First-principles data

Ge₂Te₂S (Cmc2₁) by DFT (LDA) (remark: doubtful: it includes the strain energy of another functional's geometry) -> formation enthalpy -0.13 eV per atom
Fe₂CoPt₃ (Cmmm) by DFT (r2SCAN) -> formation enthalpy -0.29 eV per atom